{"compound": "HfO2", "space_group": "Pca21", "system": "Sc on Hf's site next to Ti on Hf's site, charge 0, spin 1/2, about C1 symmetry, nucleus: Ti with 7 O at 1.98 to 2.28 Å, part of the defect, 2.03 Å from the atom with the most spin", "method": "r²SCAN on HSE06 geometries", "remark": "transition-metal guests' couplings missed their lab check; a lower, rearranged state exists; the electron may be partly the host's own; the orbital term is left out, and may be large; in a test radical the isotropic part was over 25% off the all-electron value", "⁴⁷Ti anisotropic hyperfine coupling b (A∥ = a + 2b) [MHz]": -0.23}